{"compound": "amorphous Ta50N32O18 with one added Ru atom", "system": "relaxed from the largest voids, site-averaged", "method": "r2SCAN meta-GGA", "remark": "a learned potential made the glass", "net Bader charge on Ru in the relaxed resting position [e]": -0.57, "Bader volume of Ru at rest [Å^3]": 18.9, "on-site magnetic moment of ruthenium in its relaxed configuration [μB]": 0.0, "shortest Ru–X distance (X = any atom), relaxed geometry [Å]": 2.16}
{"compound": "cubic Si", "space_group": "No. 227", "system": "Ga solute atom at an Si lattice site, coherent TB on (111),, charge 0, carrier retained (heavily doped case), bulk site taken as zero", "method": "PBEsol on rescaled r2SCAN geometries (VASP)", "remark": "not checked against measurements", "site energy ΔE in a hexagonal (ABA) stacking environment, 1.2 Å from the central plane of the planar defect [eV]": -0.056, "site energy at 2.0 Å from the fault center (cubic stacking) [eV]": -0.036}